Calculated properties

When an H atom (neighbours Zn at 1.65 Å (which has 3 O), In at 1.83 Å (4 O); nearest O at 2.75 and 2.96 Å) at an O vacancy holding one H (charge +1; as H on metal; the missing O was bonded to 2 In and 2 Zn; nearest metals Zn at 1.7 Å, In at 2.3 Å, Zn at 2.4 Å, In at 2.8 Å and Zn at 4.3 Å) in reduced-density amorphous InGaZnO4 (ρ = 5.24 g cm⁻³) is calculated with LAK on r2SCAN geometries (remark: such values missed their lab check, which had only other elements; a learned potential made the glass; includes a lasting rearrangement of the glass), the ²H quadrupole coupling constant C_Q is 0.075 MHz and the electric field gradient asymmetry parameter is 0.26.